DFT results

* cubic Y2O3 in Ia-3, vacancy of O next to a vacancy of O, charge +1, spin 1/2, about C2 symmetry, nucleus: Y with 4 O at 2.23 to 2.24 Å, with the most spin: HSE06 hybrid DFT (remark: hardly checked against measurements for such a metal; the orbital term is left out, and may be large; the isotropic part lacks core polarization) ⁸⁹Y Fermi contact coupling a_iso 16.9 MHz, ⁸⁹Y uniaxial hyperfine constant (A∥ − a_iso)/2 -6.27 MHz